DFT results

| Compound | Space group | Functional | Remark | Highest phonon wavenumber at q = 0 (without LO–TO splitting) [cm⁻¹] |
|---|---|---|---|---|
| Rb2KYF6 | Fm-3m | r2SCAN | has imaginary modes; without LO-TO splitting | 506 |